ZnSiCO (space group #160) was studied in HSE06 with spin-orbit coupling where it matters, at 300 K, where its density of states effective mass for electrons mde with the HSE06 hybrid functional equals 0.33 m_e.

Within HSE06 with spin-orbit coupling where it matters, at 300 K, AlSi4C4N (space group #31) is found to have a density of states effective mass for electrons mde with the HSE06 hybrid functional of 0.60 m_e.

ZnSnO2 (space group #36) was studied in HSE06 with spin-orbit coupling where it matters, at 300 K, where its density of states effective mass for electrons mde with the HSE06 hybrid functional equals 0.82 m_e.

ZnGaPS (space group #160) was studied in HSE06 with spin-orbit coupling where it matters, at 300 K, where its density of states effective mass for electrons mde with the HSE06 hybrid functional equals 0.79 m_e.

ScSbSe3 (space group I4/m) (carriers: electrons) was studied in HSE06 with spin-orbit coupling where it matters, at 300 K, where its density of states effective mass for electrons mde with the HSE06 hybrid functional equals 1.63 m_e.

Within HSE06 with spin-orbit coupling where it matters, at 300 K, SiP (space group P-3m1) is found to have a density of states effective mass for electrons mde with the HSE06 hybrid functional of 1.07 m_e.

Within HSE06 with spin-orbit coupling where it matters, at 300 K, Na2Li2Ca8BiSb3O4 (space group #47) (carriers: both) is found to have a density of states effective mass for electrons mde with the HSE06 hybrid functional of 0.22 m_e and a hole density-of-states effective mass (HSE06) of 0.25 m_e.

Within HSE06 with spin-orbit coupling where it matters, at 300 K, GaAlGe2Si4Te2 (space group R3m) is found to have a density of states effective mass for electrons mde with the HSE06 hybrid functional of 2.37 m_e.

Within HSE06 with spin-orbit coupling where it matters, at 300 K, ScAsSe2S (space group #62) is found to have a density of states effective mass for electrons mde with the HSE06 hybrid functional of 1.35 m_e.

Within HSE06 with spin-orbit coupling where it matters, at 300 K, ZnInNS (space group #160) is found to have a density of states effective mass for electrons mde with the HSE06 hybrid functional of 0.12 m_e.

Within HSE, Na2Cd3Si3O10 (space group #15) is found to have a density of states effective mass for electrons mde with the HSE06 hybrid functional of 0.42 m_e, an electron Fermi-surface complexity factor calculated with the HSE06 hybrid functional of 1, a HSE06 conduction-band effective mass in the light-mass direction of 0.41 m_e, a largest principal electron effective mass (HSE06) of 0.46 m_e, a minimum vertical separation between the two lowest conduction bands near the CBM (HSE06) of 1.48 eV and an assured Nv*K* for electrons (HSE06) of 1.

BeGeAs2 (space group I-42d) was studied in HSE06 with spin-orbit coupling where it matters, at 300 K, where its density of states effective mass for electrons mde with the HSE06 hybrid functional equals 0.55 m_e.

Ag2ZnSiO4 (space group #82) was studied in HSE, where its density of states effective mass for electrons mde with the HSE06 hybrid functional equals 0.36 m_e, its electron Fermi-surface complexity factor calculated with the HSE06 hybrid functional equals 1, its HSE06 conduction-band effective mass in the light-mass direction equals 0.36 m_e, its largest principal electron effective mass (HSE06) equals 0.39 m_e, its assured Nv*K* for electrons (HSE06) equals 1 and its assured electron DOS mass mde calculated with the HSE06 hybrid functional equals 0.36 m_e.

Within HSE06 with spin-orbit coupling where it matters, at 300 K, Zr2NbTe7 (space group I4/mmm) (carriers: electrons) is found to have a density of states effective mass for electrons mde with the HSE06 hybrid functional of 1.03 m_e.

HgGa2Si6Se2 (space group #166) was studied in HSE06 with spin-orbit coupling where it matters, at 300 K, where its density of states effective mass for electrons mde with the HSE06 hybrid functional equals 2.28 m_e.

zinc gallate spinel was studied in HSE, where its density of states effective mass for electrons mde with the HSE06 hybrid functional equals 0.28 m_e, its electron Fermi-surface complexity factor calculated with the HSE06 hybrid functional equals 1, its HSE06 conduction-band effective mass in the light-mass direction equals 0.28 m_e, its largest principal electron effective mass (HSE06) equals 0.28 m_e, its assured Nv*K* for electrons (HSE06) equals 1 and its assured electron DOS mass mde calculated with the HSE06 hybrid functional equals 0.28 m_e.

Within HSE, mercury(II) hexafluorosilicate (HgSiF6) (space group #148) is found to have a density of states effective mass for electrons mde with the HSE06 hybrid functional of 0.69 m_e, an electron Fermi-surface complexity factor calculated with the HSE06 hybrid functional of 1, a HSE06 conduction-band effective mass in the light-mass direction of 0.66 m_e, a largest principal electron effective mass (HSE06) of 0.73 m_e, an assured Nv*K* for electrons (HSE06) of 1 and an assured electron DOS mass mde calculated with the HSE06 hybrid functional of 0.69 m_e.

HgGeS (space group #31) (carriers: electrons) was studied in HSE06 with spin-orbit coupling where it matters, at 300 K, where its density of states effective mass for electrons mde with the HSE06 hybrid functional equals 0.05 m_e.

AlSi8As (space group #160) was studied in HSE06 with spin-orbit coupling where it matters, at 300 K, where its density of states effective mass for electrons mde with the HSE06 hybrid functional equals 2.05 m_e.

Within HSE06 with spin-orbit coupling where it matters, at 300 K, senarmontite (antimony trioxide) is found to have a density of states effective mass for electrons mde with the HSE06 hybrid functional of 0.95 m_e.

Bi2O2(TeO3) (space group #1) (carriers: electrons) was studied in HSE06 with spin-orbit coupling where it matters, at 300 K, where its density of states effective mass for electrons mde with the HSE06 hybrid functional equals 0.93 m_e.

Within HSE06 with spin-orbit coupling where it matters, at 300 K, Ca2TiS4 (space group #55) (carriers: electrons) is found to have a density of states effective mass for electrons mde with the HSE06 hybrid functional of 1.94 m_e.

thallium(III) sulfide (Tl2S3) (space group #186) (carriers: both) was studied in HSE06 with spin-orbit coupling where it matters, at 300 K, where its density of states effective mass for electrons mde with the HSE06 hybrid functional equals 1.42 m_e and its hole density-of-states effective mass (HSE06) equals 3.68 m_e.

Within HSE06 with spin-orbit coupling where it matters, at 300 K, GaGeSe (space group P3m1) is found to have a density of states effective mass for electrons mde with the HSE06 hybrid functional of 0.12 m_e.